OH-terminated α-cristobalite SiO₂(101), 4.9 single SiOH/nm², reaction O-Ru(EtCp)* + H2O → O-Ru(OH)* + EtCpH (co-reactant's ligand exchange; following O-H* + Ru(EtCp)(dmpd) → O-Ru(EtCp)* + Hdmpd; the grafted Ru is bonded to one O and one OH of the surface; dmpd = 2,4-dimethylpentadienyl), cell cross-section 1.63 nm² parallel to the surface; RPBE//r²SCAN+rVV10 (remark: r2SCAN+rVV10 missed its lab check on barriers; a lower path may exist; a spin crossing wasn't calculated); reverse barrier (largest rise from a minimum to a saddle) 0.48 eV